Simulation summary

Calculations on the band of the umbrella of CH3 bonded to N (6 modes per cell) at the reacting site after the step O-SiMe3* + Sn(NMe2)4 → O-Sn(NMe2)3* + SiMe3(NMe2) (earlier: SiMe3(NMe2) binds at O-H and loses NMe2 as HNMe2) on (101)-oriented alpha-cristobalite SiO2 with 4.9 Q3 Si-OH surface sites per nm² (slab model with a cell area of 1.6 nm²) with r2SCAN+rVV10 (remark: such values missed their lab check in r2SCAN+rVV10; the product may have lower forms) yield a mean harmonic wavenumber weighted by IR intensity of 1442 cm-1 and a harmonic frequency with H replaced by D of 1082 cm-1.